Calculated properties

Formula & Space group & Case & Functional & Remark & Result & measured \\
\hline
cubic ZnSe & - & Cr substitutional on Zn, net spin moment: 3 μB for charge +1, 4 μB for charge 0 & DD-r²SCAN & - & transition level above valence band (+1/0) 0.64 eV; transition level below conduction band (+1/0) 2.17 eV & ZnSe (F-43m): defect level above the valence band 0.46 eV (for Cr, donor (0/+), substitutional on cation site), defect level above the valence band 0.44 eV (for Cr, single donor (0/+)) \\
added Ti atom in a-HfO$_2$ & - & energetically preferred site of each cell, arithmetic mean over cells & PBEsol on r²SCAN geometries & not checked against measurements; a learned potential made the glass; an electronic state is unsure; this method may prefer other sites; charge or spin leaves the guest in some cells & transition level above valence band (+1/0) 3.27 eV & - \\
MgZnSe2 & P-4m2 & P on Zn's site, an ordered alloy & G0W0 from r²SCAN + r²SCAN+rVV10 relaxation energies & a charge may not be stable; the host's gap may be too narrow; not converged with the cell's size; not checked against measurements & transition level above valence band (+2/+1) 0.83 eV; transition level above valence band (-1/-2) 3.24 eV & - \\
ordered inverse spinel Zn$_2$SnO$_4$ & P4$_1$22, No. 91 & Co substitutional on Sn & DD-RSH-CAM & less sure for a partly filled d or f shell; the host's gap may be too wide; this method missed its lab check & transition level above valence band (0/-1) 2.03 eV; transition level below conduction band (0/-1) 2.75 eV & - \\
rhombohedral Sb$_2$Te$_3$ & - & W in an interstitial position & HSE06 & an unsure finite-size correction; a lower state may be missing; spin-orbit coupling matters here, and is left out; less sure for a partly filled d or f shell; a charge may not be stable; this method missed its lab check & transition level above valence band (+2/0) 0.13 eV; transition level below conduction band (+2/0) 0.34 eV & - \\
1T-HfS$_2$ & - & Ar in an interstitial position & r²SCAN+rVV10 with HSE06 band edges & the carriers may be the host's own; a lower state may be missing; a charge may not be stable & transition level above valence band (+2/0) 0.30 eV; transition level below conduction band (+2/0) 1.55 eV & - \\
monoclinic HfO$_2$ & - & S substitutional on O neighboring an O vacancy defect, first O site 3-coordinate by Hf, mean 2.08 Å, second O site 3-coordinate by Hf, mean 2.08 Å, spin-only moments 1 μB (charge +3) and 0 μB (charge +2), charge +3 in a higher-lying local minimum & r2SCAN & it has rearranged away from the named sites; one charge is never the lowest (negative U); this method missed its lab check & transition level above valence band (+3/+2) 0.11 eV; transition level below conduction band (+3/+2) 4.47 eV & - \\
diamond-cubic Ge & Fd-3m, No. 227 & substitutional Bi neighboring substitutional C, energetically preferred configuration in each charge state & HSE06 & - & transition level above valence band (0/-1) 0.61 eV; pressure coefficient of the transition level's height above the valence band (0/-1) 15 meV/GPa; pressure coefficient of the transition level's depth below the conduction band (0/-1) 35 meV/GPa & - \\
one additional Co atom in an amorphous SiOₓ network with x = 1.75 & - & energetically preferred site of each cell, arithmetic mean over cells & r²SCAN+rVV10 on r²SCAN geometries & not checked against measurements; the glass is a bond-switching model & transition level above valence band (+2/+1) 0.42 eV; transition level above valence band (+1/0) 2.28 eV; transition level above valence band (0/-1) 3.36 eV & - \\
Al8SbAs7 & F-43m & H on Sb's site, an ordered alloy & HSE06 & - & transition level above valence band (+2/0) 0.64 eV; transition level below conduction band (+2/0) 1.03 eV & - \\
monoclinic As2Se3 & P21/c & Sr on As's site, on the 4e site with 3 Se neighbours at a mean 2.42 Å & HSE06 & a charge may not be stable; not checked against measurements & transition level above valence band (+1/-1) 0.94 eV; transition level below conduction band (+1/-1) 1.10 eV & - \\
bixbyite In$_2$O$_3$ & - & F in an interstitial position, net spin moment: 1 μB for charge 0, 0 μB for charge -1 & r2SCAN & this method missed its lab check & transition level above valence band (0/-1) 0.30 eV; transition level below conduction band (0/-1) 1.37 eV & - \\
In$_3$AlAs$_4$ & P-43m, No. 215 & Pd in an interstitial position, ordered alloy & r²SCAN+rVV10 with HSE06 band edges & a lower state may be missing; spin-orbit coupling matters here, and is left out; less sure for a partly filled d or f shell & transition level above valence band (+1/0) 0.20 eV; transition level below conduction band (+1/0) 0.84 eV & - \\
α-Al$_2$O$_3$ & - & C substitutional on O neighboring a N substitutional on O, energetically preferred configuration in each charge state & r2SCAN & not checked against measurements & transition level above valence band (0/-1) 3.46 eV; pressure coefficient of the transition level's height above the valence band (0/-1) 6 meV/GPa; pressure coefficient of the transition level's depth below the conduction band (0/-1) 44 meV/GPa & - \\
Bi$_3$SbTe$_6$ & R-3m, No. 166 & Si in an interstitial position, ordered alloy & r²SCAN+rVV10 with HSE06 band edges + a hydrogenic model with r²SCAN's band mass & a lower state may be missing; spin-orbit coupling matters here, and is left out; this method missed its lab check & transition level above valence band (+2/+1) 0.69 eV; transition level below conduction band (+2/+1) 0.00 eV; transition level above valence band (+1/0) 0.70 eV; transition level below conduction band (+1/0) 0.00 eV & - \\
Al2SbAs & P-4m2 & interstitial N, an ordered alloy & HSE06 & a lower state may be missing; spin-orbit coupling matters here, and is left out; this method missed its lab check & transition level above valence band (+1/0) 0.35 eV; transition level below conduction band (+1/0) 0.99 eV; transition level above valence band (0/-2) 0.97 eV; transition level below conduction band (0/-2) 0.37 eV; transition level above valence band (-2/-3) 0.99 eV; transition level below conduction band (-2/-3) 0.35 eV & - \\
hexagonal GaN & - & Li substitutional on Ga neighboring H in an interstitial position, energetically preferred configuration in each charge state & HSE06 & not checked against measurements & transition level above valence band (0/-1) 0.59 eV; pressure coefficient of the transition level's height above the valence band (0/-1) -7 meV/GPa; pressure coefficient of the transition level's depth below the conduction band (0/-1) 46 meV/GPa & - \\
2H-AlN & - & O in an interstitial position, overall spin moment 1 μB when the defect charge is -1, 0 μB when it is -2, metastable arrangement when it is -2 & HISS & one charge is never the lowest (negative U); this method missed its lab check & transition level above valence band (-1/-2) 3.50 eV; transition level below conduction band (-1/-2) 3.12 eV & - \\
hydrogen ad-atom on a free-standing TiS$_3$ sheet one layer thick & - & - & HSE06 & the same atoms are lower as another defect; a charge is only barely stable; such values missed their lab check & transition level above valence band (0/-1) 1.00 eV; transition level below conduction band (0/-1) 0.09 eV; transition level relative to the vacuum level (0/-1) -4.76 eV & - \\
Si$_2$CN$_4$ & Aea2, No. 41 & W in an interstitial position & DD-RSH-CAM & a lower state may be missing; spin-orbit coupling matters here, and is left out; less sure for a partly filled d or f shell; this method missed its lab check & transition level above valence band (+2/+1) 2.15 eV; transition level below conduction band (+2/+1) 5.31 eV; transition level above valence band (+1/0) 3.10 eV; transition level below conduction band (+1/0) 4.36 eV; transition level above valence band (0/-1) 4.96 eV; transition level below conduction band (0/-1) 2.49 eV & - \\
β-Si$_3$N$_4$ & - & Tc substitutional on Si, overall spin moment 1 μB when the defect charge is -2, 0 μB when it is -3, metastable arrangement when it is -2 & r2SCAN & one charge is never the lowest (negative U); this method missed its lab check & transition level above valence band (-2/-3) 2.88 eV; transition level below conduction band (-2/-3) 2.11 eV & - \\
zinc-blende GaP & F-43m & Bi on P's site & HSE06 & spin-orbit coupling matters here, and is left out & transition level above valence band (+1/0) 0.14 eV; transition level below conduction band (+1/0) 2.12 eV & GaP (F-43m): defect level above the valence band 0.05 eV (for Bi, isoelectronic donor, Bi on P site) \\
Ga$_3$AlP$_4$ & P-43m, No. 215 & Pt substitutional on Ga, ordered alloy & G0W0 from r²SCAN + r²SCAN relaxation energies & spin-orbit coupling matters here, and is left out; less sure for a partly filled d or f shell; a charge may not be stable; a doubtful quasiparticle; not converged with the cell's size; not checked against measurements & transition level above valence band (+2/+1) 0.14 eV & - \\
alpha-quartz SiO2 & P3221 & S on O's site next to interstitial F, in its lowest form at each charge & DD-r²SCAN & not checked against measurements & transition level above valence band (+1/0) 3.70 eV; pressure coefficient of the transition level's height above the valence band (+1/0) 118 meV/GPa; pressure coefficient of the transition level's depth below the conduction band (+1/0) 11 meV/GPa & - \\